DFT results

- wurtzite GeSi (space group P63mc): r²SCAN upper limit of the phonon spectrum 413 cm-1, phonon band centre 264 cm-1, Debye temperature θ_D from the average phonon frequency 506 K, width of the largest phonon bandgap 98 cm-1, phonon zero-point energy E_ZP 49.0 meV atom⁻¹, c_v at 298 K 0.424 J/(g K)
- tetragonal LaPtGe (space group I41md, no. 109): r²SCAN upper limit of the phonon spectrum 231 cm-1, phonon band centre 113 cm-1, Debye temperature θ_D from the average phonon frequency 216 K, width of the largest phonon bandgap 74 cm-1, phonon zero-point energy E_ZP 21.0 meV atom⁻¹, c_v at 298 K 0.178 J/(g K)
- cubic Cu2Hg2SF6 (space group Fd-3m, no. 227): r²SCAN (remark: has imaginary modes; may be too low, without LO-TO splitting) upper limit of the phonon spectrum 413 cm-1
- orthorhombic TiOBr (space group Pmmn, no. 59): r2SCAN+U+rVV10 upper limit of the phonon spectrum 749 cm-1, highest longitudinal-optic mode frequency at the Brillouin zone centre 704 cm-1, phonon band centre 267 cm-1, Debye temperature θ_D from the average phonon frequency 513 K, width of the largest phonon bandgap 0 cm-1, phonon zero-point energy E_ZP 49.7 meV atom⁻¹
- monoclinic P2Te2O9 (space group Cc, no. 9): r²SCAN upper limit of the phonon spectrum 1140 cm-1, highest longitudinal-optic mode frequency at the Brillouin zone centre 1138 cm-1, phonon band centre 458 cm-1, Debye temperature θ_D from the average phonon frequency 879 K, width of the largest phonon bandgap 158 cm-1, phonon zero-point energy E_ZP 85.2 meV atom⁻¹
- Bi5Al3Cl12 (space group R-3c): r2SCAN+rVV10 upper limit of the phonon spectrum 520 cm-1, highest longitudinal-optic mode frequency at the Brillouin zone centre 520 cm-1, phonon band centre 167 cm-1, Debye temperature θ_D from the average phonon frequency 321 K, width of the largest phonon bandgap 153 cm-1, phonon zero-point energy E_ZP 31.1 meV atom⁻¹
- tetragonal LiAgMnI4 (space group I-4, no. 82): r2SCAN+U+rVV10 upper limit of the phonon spectrum 318 cm-1, highest longitudinal-optic mode frequency at the Brillouin zone centre 316 cm-1, phonon band centre 114 cm-1, Debye temperature θ_D from the average phonon frequency 219 K, width of the largest phonon bandgap 86 cm-1, phonon zero-point energy E_ZP 21.3 meV atom⁻¹
- orthorhombic BaSrGeO4 (space group P212121, no. 19): r²SCAN upper limit of the phonon spectrum 813 cm-1, highest longitudinal-optic mode frequency at the Brillouin zone centre 813 cm-1, phonon band centre 299 cm-1, Debye temperature θ_D from the average phonon frequency 574 K, width of the largest phonon bandgap 268 cm-1, phonon zero-point energy E_ZP 55.7 meV atom⁻¹
- tetragonal AgBiOTe (space group P4/nmm, no. 129): r²SCAN upper limit of the phonon spectrum 449 cm-1, highest longitudinal-optic mode frequency at the Brillouin zone centre 447 cm-1, phonon band centre 139 cm-1, Debye temperature θ_D from the average phonon frequency 267 K, width of the largest phonon bandgap 42 cm-1, phonon zero-point energy E_ZP 25.9 meV atom⁻¹
- CsClO4 (space group Pnma): r²SCAN upper limit of the phonon spectrum 1185 cm-1, highest longitudinal-optic mode frequency at the Brillouin zone centre 1185 cm-1, phonon band centre 428 cm-1, Debye temperature θ_D from the average phonon frequency 822 K, width of the largest phonon bandgap 322 cm-1, phonon zero-point energy E_ZP 79.7 meV atom⁻¹
- Chevrel-phase Mo3S4: r²SCAN upper limit of the phonon spectrum 407 cm-1, phonon band centre 249 cm-1, Debye temperature θ_D from the average phonon frequency 477 K, width of the largest phonon bandgap 27 cm-1, phonon zero-point energy E_ZP 46.2 meV atom⁻¹, c_v at 298 K 0.367 J/(g K)
- orthorhombic LaC6N9 (space group Cmcm, no. 63): r²SCAN upper limit of the phonon spectrum 2341 cm-1, highest longitudinal-optic mode frequency at the Brillouin zone centre 2341 cm-1, phonon band centre 652 cm-1, Debye temperature θ_D from the average phonon frequency 1250 K, width of the largest phonon bandgap 821 cm-1, phonon zero-point energy E_ZP 121.2 meV atom⁻¹
- orthorhombic EuAl2Se4 (space group Cccm, no. 66): r2SCAN+rVV10 upper limit of the phonon spectrum 445 cm-1, phonon band centre 182 cm-1, Debye temperature θ_D from the average phonon frequency 350 K, width of the largest phonon bandgap 80 cm-1, phonon zero-point energy E_ZP 33.9 meV atom⁻¹, c_v at 298 K 0.307 J/(g K)
- monoclinic LiCu2BP2O8(OH)2 (space group C2/c, no. 15): r²SCAN upper limit of the phonon spectrum 3688 cm-1, highest longitudinal-optic mode frequency at the Brillouin zone centre 3688 cm-1, phonon band centre 639 cm-1, Debye temperature θ_D from the average phonon frequency 1226 K, width of the largest phonon bandgap 2442 cm-1, phonon zero-point energy E_ZP 118.8 meV atom⁻¹
- trigonal Li3GdP2 (space group P-3m1, no. 164): r²SCAN upper limit of the phonon spectrum 487 cm-1, highest longitudinal-optic mode frequency at the Brillouin zone centre 477 cm-1, phonon band centre 271 cm-1, Debye temperature θ_D from the average phonon frequency 520 K, width of the largest phonon bandgap 28 cm-1, phonon zero-point energy E_ZP 50.4 meV atom⁻¹
- orthorhombic CuZnPdO4 (space group Imma, no. 74): r²SCAN upper limit of the phonon spectrum 662 cm-1, highest longitudinal-optic mode frequency at the Brillouin zone centre 638 cm-1, phonon band centre 361 cm-1, Debye temperature θ_D from the average phonon frequency 693 K, width of the largest phonon bandgap 0 cm-1, phonon zero-point energy E_ZP 67.2 meV atom⁻¹
- orthorhombic BaZnMnTe3 (space group Cmcm, no. 63): r2SCAN+rVV10 upper limit of the phonon spectrum 199 cm-1, highest longitudinal-optic mode frequency at the Brillouin zone centre 198 cm-1, phonon band centre 99 cm-1, Debye temperature θ_D from the average phonon frequency 190 K, width of the largest phonon bandgap 8 cm-1, phonon zero-point energy E_ZP 18.4 meV atom⁻¹
- Hg2NpO4 (space group P-1): r2SCAN+rVV10 upper limit of the phonon spectrum 704 cm-1, highest longitudinal-optic mode frequency at the Brillouin zone centre 704 cm-1, phonon band centre 251 cm-1, Debye temperature θ_D from the average phonon frequency 482 K, width of the largest phonon bandgap 0 cm-1, phonon zero-point energy E_ZP 46.8 meV atom⁻¹
- orthorhombic YCoB2 (space group Pnma, no. 62): r²SCAN (remark: may be too low, without LO-TO splitting) upper limit of the phonon spectrum 925 cm-1
- monoclinic PbGe(PO4)2 (space group C2/c, no. 15): r²SCAN upper limit of the phonon spectrum 1218 cm-1, highest longitudinal-optic mode frequency at the Brillouin zone centre 1218 cm-1, phonon band centre 487 cm-1, Debye temperature θ_D from the average phonon frequency 934 K, width of the largest phonon bandgap 236 cm-1, phonon zero-point energy E_ZP 90.6 meV atom⁻¹
- Ba2MnTiS6 (space group R-3m): r²SCAN (remark: has imaginary modes; may be too low, without LO-TO splitting) upper limit of the phonon spectrum 382 cm-1
- cubic KMgBO3 (space group P213, no. 198): r²SCAN upper limit of the phonon spectrum 1393 cm-1, highest longitudinal-optic mode frequency at the Brillouin zone centre 1393 cm-1, phonon band centre 465 cm-1, Debye temperature θ_D from the average phonon frequency 892 K, width of the largest phonon bandgap 364 cm-1, phonon zero-point energy E_ZP 86.4 meV atom⁻¹
- rhombohedral GdAlO3 (space group R-3c, no. 167): r²SCAN upper limit of the phonon spectrum 776 cm-1, phonon band centre 388 cm-1, Debye temperature θ_D from the average phonon frequency 744 K, width of the largest phonon bandgap 0 cm-1, phonon zero-point energy E_ZP 72.1 meV atom⁻¹, c_v at 298 K 0.393 J/(g K)
- CaBe2Ge2-type YIr2Si2: r²SCAN upper limit of the phonon spectrum 463 cm-1, phonon band centre 209 cm-1, Debye temperature θ_D from the average phonon frequency 402 K, width of the largest phonon bandgap 123 cm-1, phonon zero-point energy E_ZP 39.0 meV atom⁻¹, c_v at 298 K 0.212 J/(g K)
- orthorhombic Fe2ZrO5 (space group Cmcm, no. 63): r2SCAN+U upper limit of the phonon spectrum 798 cm-1, highest longitudinal-optic mode frequency at the Brillouin zone centre 798 cm-1, phonon band centre 357 cm-1, Debye temperature θ_D from the average phonon frequency 685 K, width of the largest phonon bandgap 0 cm-1, phonon zero-point energy E_ZP 66.4 meV atom⁻¹
- hexagonal BaGa12O19 (space group P63mc, no. 186): r²SCAN upper limit of the phonon spectrum 758 cm-1, phonon band centre 377 cm-1, Debye temperature θ_D from the average phonon frequency 722 K, width of the largest phonon bandgap 11 cm-1, phonon zero-point energy E_ZP 70.0 meV atom⁻¹, c_v at 298 K 0.467 J/(g K)
- monoclinic Y4C7 (space group P21/c, no. 14): r²SCAN (remark: may be too low, without LO-TO splitting) upper limit of the phonon spectrum 1801 cm-1
- rhombohedral MgSn(BO3)2 (space group R-3, no. 148): r²SCAN upper limit of the phonon spectrum 1412 cm-1, highest longitudinal-optic mode frequency at the Brillouin zone centre 1412 cm-1, phonon band centre 555 cm-1, Debye temperature θ_D from the average phonon frequency 1065 K, width of the largest phonon bandgap 287 cm-1, phonon zero-point energy E_ZP 103.2 meV atom⁻¹
- A15 Nb3Te: r²SCAN upper limit of the phonon spectrum 267 cm-1, phonon band centre 169 cm-1, Debye temperature θ_D from the average phonon frequency 324 K, width of the largest phonon bandgap 0 cm-1, phonon zero-point energy E_ZP 31.4 meV atom⁻¹, c_v at 298 K 0.232 J/(g K)
- Ca3Mn2Si4O14 (space group C2/c): r2SCAN+U upper limit of the phonon spectrum 1081 cm-1, highest longitudinal-optic mode frequency at the Brillouin zone centre 1076 cm-1, phonon band centre 452 cm-1, Debye temperature θ_D from the average phonon frequency 868 K, width of the largest phonon bandgap 125 cm-1, phonon zero-point energy E_ZP 84.1 meV atom⁻¹
- monoclinic Sm2Ta2O7Cl2 (space group C2/m, no. 12): r²SCAN upper limit of the phonon spectrum 938 cm-1, highest longitudinal-optic mode frequency at the Brillouin zone centre 916 cm-1, phonon band centre 317 cm-1, Debye temperature θ_D from the average phonon frequency 607 K, width of the largest phonon bandgap 0 cm-1, phonon zero-point energy E_ZP 58.9 meV atom⁻¹
- SrBON (space group P21/c): r²SCAN upper limit of the phonon spectrum 1344 cm-1, highest longitudinal-optic mode frequency at the Brillouin zone centre 1344 cm-1, phonon band centre 517 cm-1, Debye temperature θ_D from the average phonon frequency 992 K, width of the largest phonon bandgap 177 cm-1, phonon zero-point energy E_ZP 96.2 meV atom⁻¹